Crystal & Case & Method & Remark & Result \\
\hline
α-cristobalite SiO2(101) with 4.9 single silanols per nm² & etch step (*CH2)Si(CH3)3 + H2O(g) → *CH3 + Si(CH3)3(OH)(g) (H2O breaking the last Si-C back bond), 1.63 nm² cell & HSE06-D3(BJ)//r²SCAN+rVV10 & r2SCAN+rVV10 missed its lab check on barriers & activation barrier relative to the adsorbed reactants 2.21 eV; E(TS) − E(separated reactants) 1.59 eV; E(TS) − E(adsorbed products) 2.88 eV \\
a-Si$_3$N$_4$ with 4.3 NH$_2$/nm² and 4.3 NH/nm² & etch step (*N)2(*NH)Si(NH2) + HF(g) + NH3(g) → (*N)2SiF(NH2)···*NH2 + NH3(g) (HF adding across the Si-N back bond (to *NH), with NH3 as the proton's relay), reacting Si with initial Si–N 1.71, 1.71, 1.81, 1.85 Å, 1.16 nm² supercell & r²SCAN+rVV10 & this method missed its lab check on barriers; a higher saddle may lie on the way; a lower path may exist; its edge-sharing tetrahedra may be unusually reactive; one patch of a glass that a learned potential made; one site of one small amorphous model; other bonds change too; the saddle covers only a later part of the step; the surface is metastable, as it has a lower form & activation barrier relative to the adsorbed reactants 0.90 eV; E(TS) − E(separated reactants) -0.69 eV \\
Ge(111), with one H on each top Ge atom & etch step (*Ge)GeH(OH)2 + HF(g) + H2O(g) → *GeH + GeHF(OH)2(g) + H2O(g) (HF breaking the last Ge-Ge back bond, with H2O as the proton's relay), 1.25 nm² cell & HSE06-D3(BJ)//r²SCAN+rVV10 with a ωB97M-V cluster correction & r2SCAN+rVV10 missed its lab check on barriers & activation barrier relative to the adsorbed reactants 1.80 eV; E(TS) − E(separated reactants) 0.78 eV; E(TS) − E(adsorbed products) 1.38 eV; overall energy barrier (largest increase from any state to a subsequent one, including desorption) 1.80 eV \\